First-principles data

PbSnSi4Ge6 (Cm, monoclinic) / TPSS (remark: doubtful: it includes the strain energy of another functional's geometry) / mixing enthalpy with respect to Imm2 SnSi2Ge3 and Imm2 PbSi2Ge3: 1.493 meV atom⁻¹